formula; system; functional; remark; total electron-impact ionization cross section Q_ion(8 eV) [Å²]; total electron-impact ionization cross section Q_ion(10 eV) [Å²]; total electron-impact ionization cross section Q_ion(12 eV) [Å²]; total electron-impact ionization cross section Q_ion(15 eV) [Å²]; total electron-impact ionization cross section Q_ion(20 eV) [Å²]; total electron-impact ionization cross section Q_ion(30 eV) [Å²]
gaseous IrCp(C2H4); name: (cyclopentadienyl)(ethylene)iridium; binary-encounter-Bethe (BEB) theory on Hartree-Fock orbitals with an ωB97M-V threshold; "not checked against measurements; Hartree-Fock's electronic state may differ from DFT's"; 0.239; 0.869; 2.22; 4.65; 9.23; 15.9
gaseous Nb(OMe)2; name: dimethoxoniobium; binary-encounter-Bethe (BEB) theory on Hartree-Fock orbitals with an ωB97M-V threshold; "not checked against measurements; Hartree-Fock's electronic state may differ from DFT's"; 0.300; 0.839; 1.49; 2.98; 5.65; 9.65
gaseous ZnMe(Me-amd); name: (N,N'-dimethylacetamidinato)(methyl)zinc; binary-encounter-Bethe (BEB) theory on Hartree-Fock orbitals with an ωB97M-V threshold; not checked against measurements; 0.0954; 0.538; 1.22; 2.84; 6.80; 12.9
gaseous Zn(Me-amd); name: (N,N'-dimethylacetamidinato)zinc; binary-encounter-Bethe (BEB) theory on Hartree-Fock orbitals with an ωB97M-V threshold; not checked against measurements; 0.284; 0.967; 1.69; 3.13; 6.37; 11.4
gaseous Ga(NMe2)3; name: tris(dimethylamido)gallium; binary-encounter-Bethe (BEB) theory on Hartree-Fock orbitals with an ωB97M-V threshold; not checked against measurements; 0.104; 0.941; 1.94; 3.98; 9.30; 17.5
gaseous Si(OH)(OEt)2; name: diethoxo(hydroxo)silicon; binary-encounter-Bethe (BEB) theory on Hartree-Fock orbitals with an ωB97M-V threshold; not checked against measurements; 0.0657; 0.332; 0.567; 1.59; 4.95; 10.7
gaseous GaCpMe; name: (cyclopentadienyl)(methyl)gallium; binary-encounter-Bethe (BEB) theory on Hartree-Fock orbitals with an ωB97M-V threshold; not checked against measurements; 0.189; 1.00; 2.11; 3.75; 7.33; 12.4
gaseous CrMe; name: methylchromium; binary-encounter-Bethe (BEB) theory on Hartree-Fock orbitals with an ωB97M-V threshold; "not checked against measurements; Hartree-Fock's electronic state may differ from DFT's"; 0.146; 0.536; 1.10; 2.04; 3.63; 5.54
gaseous Ta(NtBu)(NMe2)3; name: (tert-butylimido)tris(dimethylamido)tantalum; binary-encounter-Bethe (BEB) theory on Hartree-Fock orbitals with an ωB97M-V threshold; "not checked against measurements; Hartree-Fock's electronic state may differ from DFT's"; 0.125; 0.772; 2.20; 5.39; 13.8; 26.6
gaseous In(dmp); name: (3-dimethylaminopropyl)indium; binary-encounter-Bethe (BEB) theory on Hartree-Fock orbitals with an ωB97M-V threshold; not checked against measurements; 0.701; 1.59; 2.56; 4.42; 8.30; 14.1
gaseous Ru(CO)2; name: dicarbonylruthenium; binary-encounter-Bethe (BEB) theory on Hartree-Fock orbitals with an ωB97M-V threshold; "not checked against measurements; Hartree-Fock's electronic state may differ from DFT's"; 0.0962; 0.543; 1.35; 2.52; 4.50; 7.81
gaseous AlI2; name: aluminium diiodide; binary-encounter-Bethe (BEB) theory on Hartree-Fock orbitals with an ωB97M-V threshold; not checked against measurements; 0.0141; 0.408; 1.80; 4.68; 8.39; 12.1